Computed values

CCSD(T)//ωB97X-D3(BJ) run on dissociation of SnH2I into SnH2 and I in the gas phase (remark: not checked against measurements) finished: bond dissociation energy at 0 K = 1.63 eV
dielectric-dependent r2SCAN hybrid on r2SCAN geometries run on C (Fd-3m), vacant C site at the perfect dislocation with a 60° angle between line and Burgers vector, Burgers vector 1/2⟨110⟩, line along ⟨110⟩, glide plane (111), core structure: glide set, with a 5/7 ring and its core atoms paired along the line, one defect per 10.1 Å of line (remark: the same calculation in r2SCAN missed its lab check in Si) finished: binding energy to the dislocation (positive = attractive) for a mid-gap Fermi level, charge state 0 at the core and -1 in the bulk = 4.28 eV
ωB97M-V//r2SCAN+rVV10 run on RuCp2 adsorbed on bare α-Al2O3(0001), undissociated, 0.73 molecules/nm² (remark: not checked against measurements) finished: ΔE_ads (negative means binding) = -1.44 eV
RPBE//rev-vdW-DF2 run on IrF6 on Al/Ir-terminated IrAl(110) (remark: the same calculation in rev-vdW-DF2 missed its lab check; the surface itself rearranges; some starts fell apart, so it may be short-lived) finished: binding energy to the surface (negative if bound) = -2.59 eV, formation energy relative to Ir(s), HF(g) and H2(g) = 3.37 eV
transition-state theory on HSE06-D3(BJ)//r2SCAN+rVV10 run on a-SiO2 (4.1 OH/nm²), HfCl4 adsorbed on a full inhibitor layer of methanesulfonic acid (bound by MeSO3H + OH* → CH3SO3* + H2O; 3.4 per nm²), 1.45 nm² supercell (remark: not checked against measurements; one patch of a glass that a learned potential made; the slab has a lower form; with estimated vibrations) finished: Arrhenius desorption activation energy of the intact molecule at 250 °C = 1.35 eV, log10 k_des (k_des in s⁻¹) for desorption of the intact molecule at 150 °C = 2.7, log10 k_des (k_des in s⁻¹) for desorption of the intact molecule at 250 °C = 5.8, log10 k_des (k_des in s⁻¹) for desorption of the intact molecule at 350 °C = 7.8
r2SCAN+rVV10 run on H-terminated 4H-SiC(000-1) with bilayer steps, reaction SiH3(g) + H* → SiH4(g) (abstraction by a radical) at a surface Si atom at a step's edge, 2.62 nm² surface cell (remark: this method missed its lab check on barriers; a barrierless path may exist) finished: surface reaction barrier from the adsorbed reactant, E_act = 0.15 eV, apparent barrier referenced to separated reactants = -0.06 eV, reverse activation energy from the adsorbed products = 0.22 eV, energetic span δE, max(Ej − Ei) with state j after state i, desorption included = 0.19 eV
optB88-vdW//rev-vdW-DF2 run on loss of one H atom from adsorbed CH2N to the Hf/N-terminated HfN(100) surface, leaving HCN* and H* (remark: not checked against measurements; the program warned about an electronic state) finished: ΔrE for separately adsorbed species = -0.23 eV
r2SCAN run on amorphous gallium zinc oxide with an atomic Ga:Zn ratio of 5:1, O atom (bonded to 1 Ga and 3 Zn; 2.65 Å from the defect) at an O vacancy (charge 0; the missing O was bonded to 2 Ga and 2 Zn; nearest metals Ga at 1.5 Å, Ga at 1.7 Å, Zn at 2.5 Å, Zn at 2.6 Å and Ga at 3.3 Å) (remark: not checked against measurements; a learned potential made the glass; with the core hole its sign may differ) finished: O 1s BE shift (initial state only) vs. mean O BE of the defect-free film = 0.38 eV, initial-state ΔBE(O 1s) vs. the same atom without the defect = 0.29 eV
r2SCAN run on InAs (F-43m) with C replacing 3.12% of the As atoms (5.6×10²⁰ cm⁻³), ordered neutral dopants, lattice constants fixed at pristine r2SCAN+rVV10 values (remark: not checked against measurements) finished: Δ(E_VBM − EF) on switching on spin-orbit coupling for the pristine host in the rigid-band approximation (RBA) at the same p-type carrier density = 0.095 eV
r2SCAN on r2SCAN+rVV10 geometries run on clean monoclinic HfO2(-111) surface, surface O atom (bonded to Hf, and to Cl of the adsorbate; 1.2 Å above the adsorbate-free surface's top heavy atom) beside reacted ClF3 (split into ClF (on O) and 2 × F (on Hf)), 0.76 nm⁻² coverage (remark: other products may be lower) finished: ground-state q_Bader(O) = -0.86 e
transition-state theory on optB88-vdW//r2SCAN+rVV10 run on Cu (111), bare, SiH2I2 adsorbed on a full inhibitor layer of butanethiol (bound by BuSH → C4H9S* + ½ H2; 6.1 per nm²), less one molecule per cell,, 10 Pa gas pressure, 1.48 nm² cell (remark: not checked against measurements; with estimated vibrations) finished: common logarithm of the fraction of sites occupied by the intact molecule at equilibrium at 400 °C, disregarding reactions = -7.1
r2SCAN run on Ti-doped InGaZnO4 (R3m, 4% of Ga sites, 4.9×10²⁰ cm⁻³), Ga/Zn layer-ordered crystal, periodic neutral dopants, pristine r2SCAN cell, no SOC (remark: not checked against measurements) finished: centre of the Ti d level in the conduction band measured from the top of the valence band = 3.44 eV, energy above the valence band edge of the bottom of the conduction-band Ti d level = 3.12 eV, highest energy of the Ti d manifold in the CB relative to the VB edge = 3.81 eV, proportion of states occupied in the conduction-band Ti d level = 0.0 %, Ti site-projected character of the CB-resonant Ti d state = 68 %
r2SCAN run on amorphous Ga2O3, O atom (bonded to 4 Ga; to 3 Ga without the defect; 3.77 Å from the defect) at an O vacancy holding one H (charge -1; as H on metal; the missing O was bonded to 3 Ga; nearest metals Ga at 1.7 Å, Ga at 1.9 Å, Ga at 2.2 Å, Ga at 2.7 Å and Ga at 3.2 Å) (remark: not checked against measurements; a learned potential made the glass; metals trap two of the electrons, and in HSE06 such forms are almost never as stable as charge +1; without the cell's charged background, about 0.2 eV higher per unit of positive charge; with the core hole its sign may differ) finished: O 1s BE shift (initial state only) vs. mean O BE of the defect-free film = -0.11 eV, initial-state ΔBE(O 1s) vs. the same atom without the defect = 0.06 eV
r2SCAN+rVV10 run on AgCl(100) surface, reaction Ag* + NH3(g) → Ag(NH3)* at a top Ag atom (originally bonded to 4 Cl), 1.81 nm² surface cell (remark: not checked against measurements; the whole slab distorted, so it may not be the real surface) finished: reaction energy of the ligand uptake step = -0.84 eV
r2SCAN run on amorphous 3:2:1 indium-gallium-zinc oxide, In atom (bonded to 6 O; 3.41 Å from the defect) at interstitial H (charge +1; as a hydroxyl; nearest metals In at 2.6 Å, Ga at 2.6 Å, In at 2.8 Å, In at 3.1 Å and In at 3.1 Å) (remark: not checked against measurements; a learned potential made the glass; includes a lasting rearrangement of the glass; without the cell's charged background, about 0.2 eV higher per unit of positive charge; with the core hole its sign may differ) finished: In 1s BE shift (initial state only) vs. mean In BE of the defect-free film = 0.09 eV, initial-state ΔBE(In 1s) vs. the same atom without the defect = 0.17 eV
r2SCAN on r2SCAN+rVV10 geometries run on a-Hf2Si2O5N2, reaction Hf-O + H2O → Hf-OH + H-O of one molecule with one Hf-O bond, single 2.21 Å bond picked for low TS energy, attacked Hf 6-fold coordinated by O, leaving O 3-fold coordinated by Hf with its other bonds at 99° and 137° to this one (remark: barely checked against measurements; a learned potential made the glass; other bonds change too; probably about 0.2 eV too low, to judge by coupled cluster on molecules; the search is unsure in glasses with a metal; the attacked bond doesn't fully break) finished: ETS (vs. free gas + empty glass) = -0.76 eV, energy barrier relative to the most stable pre-reaction complex at the bond = 0.79 eV
HSE06 on r2SCAN geometries run on Ge (Fd-3m) with Ga on 3.12% of the Ge sites (1.4×10²¹ cm⁻³), periodic array of neutral dopants, at the undoped r2SCAN lattice, no spin-orbit coupling, conduction band edge taken at L (remark: not checked against measurements) finished: Fermi level position below the valence band maximum of the undoped host at the same hole concentration with a jellium background = 0.492 eV
HSE06 on r2SCAN+rVV10 geometries run on H-for-O substitution at the (010)-plane 180° ferroelectric domain wall in o-phase (Pca2_1) Hf0.5Zr0.5O2, tetragonal distortion pattern retained, polar layers in registry, alternating cation planes along [001], q = +1, defect at fractional coordinates (0.25, 0.75, 0.25) of the nonpolar parent, 3-coordinate O site, 53 Å² of wall per defect (remark: not checked against measurements; uncorrected for its images' field, which can attract the wall) finished: Eb to the domain wall (positive if attractive) = 0.045 eV, unsigned energy difference of the defect between the two domains = 0.013 eV
RPBE//r2SCAN+rVV10 run on fluorinated anatase TiO2(101) carrying 10.3 F/nm², reaction TiCl2* + F* + HCl(g) → TiCl3* + HF(g) at a top Ti atom (originally bonded to 4 O and 2 F), 1.16 nm² surface cell (remark: not checked against measurements; a state may be metastable) finished: reaction energy of the ligand uptake step = 0.92 eV
r2SCAN+rVV10 run on single Ru adatom on Ru(0001) with 1/4 ML of adsorbed S (remark: not checked against measurements; functionals disagree on its spin; the added element's arrangement is assumed) finished: lowest hopping diffusion barrier = 0.620 eV
r2SCAN+rVV10 on rescaled rev-vdW-DF2 geometries run on Ge_Ir defect 4.4 Å below the Ir(111) surface (remark: the same calculation in rev-vdW-DF2 missed its lab check on pure metals) finished: substitution energy E_sub (Ge on the Ir site, elemental solid reference states) = 0.53 eV
r2SCAN+rVV10 run on hexafluoroacetylacetone (enol) adsorbed on bare rutile SnO2(110), coverage 0.78 per nm², intact (remark: at best metastable, as a reacted form is lower in r2SCAN+rVV10) finished: minimum F-Sn distance between adsorbate F and surface Sn = 2.30 Å, minimum O-Sn distance between adsorbate O and surface Sn = 2.03 Å, minimum C-O distance between adsorbate C and surface O = 1.47 Å, shortest H···O hydrogen-bond distance in O-H···O, adsorbate as donor = 1.74 Å, largest Δd(C-C) on adsorption = 0.132 Å, largest change in d(C–F) from the free to the adsorbed molecule = 0.122 Å
rev-vdW-DF2 run on SiF4 on Ni/Si-terminated NiSi(111) finished: max. F-Si bond length (adsorbate) = 1.58 Å
r2SCAN run on L12 Al3Sc (Pm-3m), S substitutional on Sc (remark: not checked against measurements) finished: P_min, lowest principal value of the elastic dipole tensor Pij (P > 0 for expansion) = -0.5 eV, middle principal value of the elastic dipole tensor Pij (positive = expands the crystal) = 6.0 eV, largest eigenvalue of the defect force-dipole tensor (positive when the defect expands the lattice) = 6.0 eV